DFT results

rVV10 predicts that Sn2Cd6Se5Te3 (space group Pm) has a ρ of 6.489 g/cm^3, an average nearest-neighbor distance of 2.909 Å, a lattice parameter a of 8.492 Å, a unit cell dimension b of 4.267 Å, a unit-cell edge length c of 11.93 Å and a β (conventional cell) of 90.19 deg.